{"formula": "rhombohedral In₅Ga₂PSb₆", "sg": "R3m, #160", "case": "+2% (0001) biaxial strain, out-of-plane dimension fixed", "xc": "MACE-MPA-0+D3(BJ) (machine-learned potential)", "energy relative to the unstrained cell [meV/atom]": 8.631, "mean in-plane stress, positive in tension [GPa]": 2.102}
{"formula": "trigonal MgZn₂O₃", "sg": "P3m1, #156", "case": "uniaxial ε_[112̄0] = +2.4%, ε⊥ = 0", "xc": "r²SCAN", "energy relative to the unstrained cell [meV/atom]": 4.361, "uniaxial stress, positive in tension [GPa]": 4.858}
{"formula": "monoclinic Ni₃AuSn₂Sb", "sg": "Cm, #8", "case": "+3% (001) biaxial strain, out-of-plane dimension fixed", "xc": "MACE-MPA-0 (machine-learned potential)", "energy relative to the unstrained cell [meV/atom]": 18.23, "mean in-plane stress, positive in tension [GPa]": 5.044}
{"formula": "orthorhombic Ta₂Mn₃Al", "sg": "Cmmm, #65", "case": "-1.2% (001) biaxial strain", "xc": "MACE-MPA-0 (machine-learned potential)", "energy relative to the unstrained cell [meV/atom]": 4.689, "mean in-plane stress, positive in tension [GPa]": -4.548}
{"formula": "hexagonal CdTe", "case": "+0.8% (101̄0) biaxial strain", "xc": "bond-order (force field)", "energy relative to the unstrained cell [meV/atom]": 0.845, "mean in-plane stress, positive in tension [GPa]": 0.481}
{"formula": "Rh2CoPtAl4", "sg": "R-3m", "case": "+2% biaxial strain in the (0001) plane, other dimensions held", "xc": "MACE-MPA-0 (machine-learned potential)", "energy relative to the unstrained cell [meV/atom]": 14.10, "mean in-plane stress, positive in tension [GPa]": 7.953}
{"formula": "monoclinic TiW₂NiSi₄", "sg": "Pm, #6", "case": "uniaxial [010] strain of +1.2%", "xc": "PET-OMat-S (machine-learned potential)", "remark": "doubtful: it relaxed to a cell whose proportions differ from the given one's by over 8%", "energy relative to the unstrained cell [meV/atom]": 0.794, "uniaxial stress, positive in tension [GPa]": 1.643}
{"formula": "cubic TiIrCuIn", "sg": "F4̄3m, #216", "case": "+1.6% (111) biaxial strain", "xc": "MACE-MPA-0 (machine-learned potential)", "energy relative to the unstrained cell [meV/atom]": 6.134, "mean in-plane stress, positive in tension [GPa]": 3.854}
{"formula": "cubic KVCl₆", "sg": "F4̄3m, #216", "case": "uniaxial ε_[111] = +2%, ε⊥ = 0", "xc": "r²SCAN", "energy relative to the unstrained cell [meV/atom]": 0.295, "uniaxial stress, positive in tension [GPa]": 0.343}
{"formula": "stannite-type Cu₂CdSnSe₄", "case": "uniaxial [100] strain of -3%", "xc": "SevenNet-l3i5 (machine-learned potential)", "energy relative to the unstrained cell [meV/atom]": 1.995, "uniaxial stress, positive in tension [GPa]": -0.791}
{"formula": "orthorhombic Pb₂Sn₂SeS₃", "sg": "Cmmm, #65", "case": "uniaxial [001] strain of -0.5%", "xc": "N12", "energy relative to the unstrained cell [meV/atom]": 0.179, "uniaxial stress, positive in tension [GPa]": -0.321}
{"formula": "La2Zr2O7", "sg": "Fd-3m", "case": "+2.4% biaxial strain in the (111) plane, other dimensions held", "xc": "PET-OMat-S (machine-learned potential)", "energy relative to the unstrained cell [meV/atom]": 17.79, "mean in-plane stress, positive in tension [GPa]": 7.736}
{"formula": "trigonal Ir₇RhNi₂", "sg": "P3m1, #156", "case": "uniaxial ε_[0001] = +3%, ε⊥ = 0", "xc": "MACE-MPA-0 (machine-learned potential)", "energy relative to the unstrained cell [meV/atom]": 15.64, "uniaxial stress, positive in tension [GPa]": 11.74}
{"formula": "monoclinic Co₄Cu₅Ni", "sg": "P2/m, #10", "case": "uniaxial [100] strain of +0.8%", "xc": "EAM (force field)", "energy relative to the unstrained cell [meV/atom]": 0.385, "uniaxial stress, positive in tension [GPa]": 1.250}
{"formula": "NaIn4I5", "sg": "R-3m", "case": "+3.6% biaxial strain in the (0001) plane, other dimensions held", "xc": "GGA-PBEsol", "energy relative to the unstrained cell [meV/atom]": 10.40, "mean in-plane stress, positive in tension [GPa]": 1.119}
{"formula": "monoclinic Mo₅Cr", "sg": "C2/m, #12", "case": "uniaxial [010] strain of -1%", "xc": "MACE-MPA-0 (machine-learned potential)", "energy relative to the unstrained cell [meV/atom]": 1.829, "uniaxial stress, positive in tension [GPa]": -3.872}